| Formula | Space group | Theory | Remark | Polycrystalline shear modulus in the Voigt-Reuss-Hill approximation [GPa] | E_Hill [GPa] |
|---|---|---|---|---|---|
| MnTiO4 | Cmmm | MACE-MPA-0 (machine-learned potential) | not the ground state | 96.76 | 248.9 |